Q: What does DFT (PBE) give for Cu2InScO4 (No. 164) (remark: doubtful)?
A: The static dielectric constant κ is 11.9.